1. YCd (Pm-3m, cubic): optB88-vdW calculated band gap 0.0 eV
2. GeSi3 (P-4m2, tetragonal): HSE calculated band gap 1.1 eV
3. K3Li2Nb5O15 (P4/mbm), +1.5% biaxial strain in the (110) plane: r2SCAN+rVV10 calculated band gap 2.1 eV; vs experiment: unstrained K3Li2Nb5O15 (P4bm): band gap = 3.2 eV (298 K)
4. InAl5As3P3 (P3m1): HSE calculated band gap 1.3 eV